Task: estimate the DFT (PBEsol) result for trigonal Au<sub>2</sub>MgSrGe<sub>2</sub> (space group #164).
Answer: mean density of states in a window of roughly ±0.2 eV centred on E<sub>F</sub> 0.348 states/eV per atom, G<sub>VRH</sub> 35.62 GPa, E<sub>Hill</sub> 91.78 GPa, elastic stiffness coefficient c<sub>11</sub> 160.5 GPa, elastic stiffness coefficient c<sub>12</sub> 66.47 GPa and elastic stiffness coefficient c<sub>13</sub> 38.09 GPa

Task: estimate the hybrid DFT (HSE06) result for HfZrInGa (space group P4mm).
Answer: mean density of states in a window of roughly ±0.2 eV centred on E<sub>F</sub> 0.458 states/eV per atom and average band velocity magnitude at E<sub>F</sub> 5.793 10⁵ m/s

Q: What does DFT (PBEsol) give for TiMo2 (space group Cmmm)?
A: The mean density of states in a window of roughly ±0.2 eV centred on E<sub>F</sub> is 1.098 states/eV per atom, the G<sub>VRH</sub> is 52.40 GPa, the E<sub>Hill</sub> is 145.3 GPa, the isotropic Poisson ratio (VRH) is 0.387, the isotropic aggregate V<sub>P</sub> is 5.712 km/s and the polycrystalline transverse sound velocity is 2.455 km/s.

Q: What does hybrid DFT (HSE06) give for Mg2AlGeP (space group P21/m)?
A: The mean density of states in a window of roughly ±0.2 eV centred on E<sub>F</sub> is 0.090 states/eV per atom.